At the PBEsol + Boltzmann transport with a constant relaxation time level, A15 V3Co (after r2SCAN structural relaxation) (remark: the same calculation in r2SCAN missed its lab check on Hall coefficients for a constant mean free path) shows an initial slope dρ_H/dB of the ordinary Hall resistivity at 295 K (negative if electron-like) of -0.185 ×10⁻¹⁰ m³/C.

According to PBEsol + Boltzmann transport with a constant relaxation time, HfAu (space group P4/nmm, No. 129) (after r2SCAN structural relaxation) (remark: the same calculation in r2SCAN missed its lab check on Hall coefficients for a constant mean free path; a component's sign depends on the scattering that is assumed) has an ordinary Hall coefficient R0 at 295 K in a weak field parallel to a (negative for electron-like carriers) of -1.03 ×10⁻¹⁰ m³/C, a low-field ordinary RH (295 K, H ∥ c) of 1.57 ×10⁻¹⁰ m³/C and a low-field ordinary Hall constant at 295 K, averaged over field directions (positive if hole-like) of -0.160 ×10⁻¹⁰ m³/C.

According to HSE06 + Boltzmann transport with a constant relaxation time, La2Te5 (space group Cmcm) (r2SCAN structure, axes a < c < b) (remark: the same calculation in r2SCAN missed its lab check on Hall coefficients for a constant mean free path; without dispersion, so weakly bound layers or chains may lie too far apart; the mean Hall coefficient's sign depends on the scattering that is assumed; may not be converged; so anisotropic that a polycrystal's value can lie far from the mean; numerically unsure, as it hardly conducts in one direction) has an ordinary Hall coefficient R0 at 295 K in a weak field parallel to a (negative for electron-like carriers) of -25.8 ×10⁻¹⁰ m³/C, a normal Hall coefficient at 295 K (low field along b, negative for n-type conduction) of 0.927 ×10⁻¹⁰ m³/C, a low-field ordinary RH (295 K, H ∥ c) of 3.47 ×10⁻¹⁰ m³/C and a low-field ordinary Hall constant at 295 K, averaged over field directions (positive if hole-like) of -7.14 ×10⁻¹⁰ m³/C.

According to LAK + Boltzmann transport with a constant relaxation time, Ca4In2N (space group I41/amd, No. 141) (after r2SCAN structural relaxation) (remark: the same calculation in r2SCAN missed its lab check on Hall coefficients for a constant mean free path; so anisotropic that a polycrystal's value can lie far from the mean) has an ordinary Hall coefficient R0 at 295 K in a weak field parallel to a (negative for electron-like carriers) of 12.3 ×10⁻¹⁰ m³/C, a low-field ordinary RH (295 K, H ∥ c) of 3.01 ×10⁻¹⁰ m³/C and a low-field ordinary Hall constant at 295 K, averaged over field directions (positive if hole-like) of 9.17 ×10⁻¹⁰ m³/C.

According to PBEsol + Boltzmann transport with a constant relaxation time, AuCu3-type ScGa3 (after r2SCAN structural relaxation) (remark: the same calculation in r2SCAN missed its lab check on Hall coefficients for a constant mean free path) has an initial slope dρ_H/dB of the ordinary Hall resistivity at 295 K (negative if electron-like) of -2.80 ×10⁻¹⁰ m³/C.

According to PBEsol + Boltzmann transport with a constant relaxation time, ScPtGe (space group Pnma, No. 62) (relaxed using the r2SCAN functional, b the shortest axis and c the longest) (remark: the same calculation in r2SCAN missed its lab check on Hall coefficients for a constant mean free path; so anisotropic that a polycrystal's value can lie far from the mean) has an ordinary Hall coefficient R0 at 295 K in a weak field parallel to a (negative for electron-like carriers) of 7.08 ×10⁻¹⁰ m³/C, a normal Hall coefficient at 295 K (low field along b, negative for n-type conduction) of 1.65 ×10⁻¹⁰ m³/C, a low-field ordinary RH (295 K, H ∥ c) of 2.86 ×10⁻¹⁰ m³/C and a low-field ordinary Hall constant at 295 K, averaged over field directions (positive if hole-like) of 3.86 ×10⁻¹⁰ m³/C.

At the r²SCAN + Boltzmann transport with electron-phonon scattering level, MgAg2Zn (space group Fm-3m) (remark: this method missed its lab check on Hall coefficients for a constant mean free path) shows an initial slope dρ_H/dB of the ordinary Hall resistivity at 295 K (negative if electron-like) of 0.281 ×10⁻¹⁰ m³/C and a phonon-limited Hall mobility μH at 295 K of 5.9 cm2/V·s.

According to LAK + Boltzmann transport with a constant relaxation time, GeNb3S6 (space group P63/mcm) (r2SCAN structure) (remark: the same calculation in r2SCAN missed its lab check on Hall coefficients for a constant mean free path; so anisotropic that a polycrystal's value can lie far from the mean) has an ordinary Hall coefficient R0 at 295 K in a weak field parallel to a (negative for electron-like carriers) of 7.01 ×10⁻¹⁰ m³/C, a low-field ordinary RH (295 K, H ∥ c) of 13.0 ×10⁻¹⁰ m³/C and a low-field ordinary Hall constant at 295 K, averaged over field directions (positive if hole-like) of 9.02 ×10⁻¹⁰ m³/C.